Simulation summary

## 4H-carborundum (space group P63mc, No. 186), interstitial F atom (F_i), 4H, q = +1
HSE results
remark: rough, as an atom is too loosely held to be harmonic
on-site force constant of F along the softest direction: 1.4 eV/Å²
on-site force constant of F along the intermediate principal axis: 5.3 eV/Å²
on-site force constant of F along the stiffest direction: 42.7 eV/Å²